Crystal; Space group; Case; Method; Remark; Result
a-SiO₂ (free OH areal density 1.4 nm⁻²); -; one impact of a neutral 50 eV Ar atom, incidence at 30° to the normal, projectile path 1.65 Å from O 0.6 Å under the surface top and 1.90 Å from Si 1.2 Å under the surface top, 0 K slab, depths from the highest atom of the host, negative above it; r2SCAN molecular dynamics; "one trajectory, not a mean; a learned potential made the glass"; "projectile KE after 0.8 fs 50.02 eV; projectile KE after 5 fs 49.91 eV; projectile KE after 9.2 fs 49.21 eV; projectile KE after 13.5 fs 46.93 eV; projectile KE after 17.8 fs 44.55 eV; projectile KE after 22.3 fs 44.17 eV"
monoclinic HfO2; P21/c; C on O's site next to Ti on Hf's site, charge +2, on the O site with 3 Hf at 2.04 to 2.14 Å; r²SCAN; -; "mean net Bader charge of 2 oxygen atoms located 3.4 Å from the center of the defect (algebraically lower of 2 site types there) -1.33 e; Bader charge on a single O atom at 3.4 Å from the defect centre, the higher of 2 distinct values there -1.29 e; net atomic charge from Bader analysis for one Hf atom 4.1 Å from the center of the defect 2.66 e; net atomic charge from Bader analysis for one O atom 4.2 Å from the center of the defect -1.35 e"
reaction chd* → cyclo[CH2CHCHCHCHCH]* + H* on Ir(111) precovered with 3.1 acac per nm²; -; 1.61 nm² cell, acac: acetylacetonate, chd: 1,3-cyclohexadiene; optB88-vdW//rev-vdW-DF2; "the same calculation in rev-vdW-DF2 missed its lab check on clean surfaces' barriers; the layer has a lower arrangement that the search missed; the layer rearranges into a higher form than its reference, and a lower one may exist; the search may have missed a lower arrangement of the layer; it binds differently on the clean surface; the clean surface's cell may differ in width"; change in transition-state energy from the clean surface, with both energies relative to the gas 2.56 eV
amorphous Ga-Zn mixed oxide with a molar Ga-to-Zn ratio of 2:1; -; O atom (bonded to 3 Ga at 1.82 to 1.96 Å), quenched sample no. 3, free of defects; r2SCAN with semicore states; "such values missed their lab check; a learned potential made the glass"; C_Q (e²qQ/h) of ¹⁷O 3.58 MHz
GaN; -; iron–fluorine defect pair (Fe_{Ga}–Fᵢ), total magnetic moment 3 μB for q = +1 and 4 μB for q = 0, metastable configuration at q = 0; DD-r2SCAN + one-dimensional multiphonon theory with HSE06 coupling; "the same atoms are lower as another defect; may be a broken-symmetry spin state; the pair isn't bound at some charges; from an extrapolated curve; such values missed their lab check badly, and real capture can be far faster"; direct non-radiative multiphonon capture cross-section for holes at 300 K, defect initially in charge state 0 1.8e-14 cm²
amorphous oxide with a metal composition of In:Ga:Zn = 1:3:2; -; "O atom (bonded to 4 Zn; to 1 Ga and 3 Zn without the defect; 2.18 Å from the defect) at an O vacancy holding two H (charge +2; as one H on metal and a hydroxyl; the missing O was bonded to 2 Ga and 2 Zn; nearest metals Zn at 1.5 Å, Ga at 1.9 Å, Zn at 2.2 Å, Ga at 2.3 Å and Ga at 3.3 Å)"; LAK on r2SCAN geometries; "such values missed their lab check; a learned potential made the glass; the sign means little, as η is near 1"; C_Q (e²qQ/h) of ¹⁷O -3.69 MHz
hydroxylated (0001) surface of hexagonal La₂O₃ with 10.0 OH groups per nm²; -; C atom (bonded to 3 H and O) of intact adsorbed MeOH, adsorbed at a surface density of 0.83 × 10¹⁴ per cm²; r2SCAN ΔSCF on r2SCAN+rVV10 geometries; "not checked against measurements; one of several forms of this termination; the surface is metastable, as it has a lower form; a bond of the surface opens"; initial-state part of the C 1s shift (relative to C bonded to 3 H and O in gaseous MeOH) -0.46 eV
WC; P-6m2; Ga on W's site; optB86b-vdW on r2SCAN geometries; not checked against measurements; heat of solution of gallium (references: bulk Ga and bulk W) 4.79 eV
ordered Hf₀.₅Zr₀.₅O₂; Cmmm, #65; substitutional arsenic impurity at the oxygen site (AsO), Wyckoff site 4g with 1 Hf and 2 Zr neighbors at an average distance of 2.10 Å; DD-RSH-CAM; -; "nearest-neighbour distance dNN of As (neighbour: O), charge +7 1.70 Å; displacement of As from the lattice site in charge state +7 1.88 Å"
NbN; P-6m2; interstitial Sn; optB86b-vdW on r2SCAN geometries; "not checked against measurements; it pushes an atom of N off its site"; heat of solution of Sn from bulk tin 13.66 eV
amorphous In-Ga-Zn oxide (In:Ga:Zn = 1:2:1); -; Ga atom (bonded to 5 O at 1.86 to 1.98 Å), defect-free, quenched sample 8; r2SCAN with semicore states; "such values missed their lab check; a learned potential made the glass"; ⁷¹Ga C_Q 12.4 MHz
AlOs; Pm3̄m, #221; scandium diffusing by the vacancy mechanism, substitutional on the Al site, paired with V_Al; RPBE on r2SCAN geometries; "not checked against measurements; in the lowest pair an atom of Os has filled the Al vacancy and left its own site empty"; impurity–vacancy binding energy (positive if attractive) 0.22 eV
loss of one F atom from adsorbed MoF₅ to the Mo(110) surface, leaving MoF₄* and F*, at a CO precoverage of 10.7 per nm²; -; cell cross-section 1.12 nm^2; harmonic transition-state theory on r2SCAN+rVV10//rev-vdW-DF2; "the same calculation in rev-vdW-DF2 missed its lab check on clean surfaces' barriers; any barrier to entering the layer is left out; may be too fast, as any rise to the separated fragments isn't counted"; log10 γ (reaction probability per gas-phase collision with the surface, no blocking by the layer, 300 °C) 0.0
gaseous Fe(CO)2; -; name: dicarbonyliron; binary-encounter-Bethe (BEB) theory on G0W0 levels//ωB97X-D3(BJ); not checked against measurements; "Maxwellian electron-impact ionization rate coefficient at Te = 2 eV 7.9e-16 m³/s; Maxwellian electron-impact ionization rate coefficient at Te = 3 eV 3.8e-15 m³/s; Maxwellian electron-impact ionization rate coefficient at Te = 5 eV 1.7e-14 m³/s; Maxwellian electron-impact ionization rate coefficient at Te = 10 eV 7.4e-14 m³/s"
hydroxylated β-Ga2O3(010), with 5.8 terminal OH and 5.8 bridging OH per nm²; -; "reaction O-SnBr3* + H2O → O-SnBr2(OH)* + HBr (co-reactant's ligand exchange; following O-H* + SnBr4 → O-SnBr3* + HBr; the grafted Sn is bonded to one O and two OH of the surface), 1.37 nm² cell"; rev-vdW-DF2//r2SCAN+rVV10; "r2SCAN+rVV10 missed its lab check on barriers; a higher saddle may lie on the way; a lower path may exist; the barrier may be largely the molecule's release from another site; the products lie above the transition state; the saddle covers only part of the step"; "activation energy with respect to the adsorbed reactant 1.09 eV; transition-state energy relative to the separated reactants 0.30 eV; energetic span of the reaction path, desorption included (largest rise from any state to a later one) 1.49 eV"
the reaction 2 MoOCl4(g) + 4 SiH3Cl(g) → MoSi2(s) + MoO2Cl2(g) + 2 SiCl2(g) + 3 Cl2(g) + 6 H2(g); -; -; rev-vdW-DF2; this method missed its lab check, putting depositions too far uphill; "electronic energy change of the reaction, ΔE 7.06 eV; Gibbs free energy of reaction at 200 °C and 1 bar partial pressure of each gas 3.30 eV; Gibbs free energy of reaction at 300 °C and 1 bar partial pressure of each gas 2.60 eV; Gibbs free energy of reaction at 400 °C and 1 bar partial pressure of each gas 1.89 eV"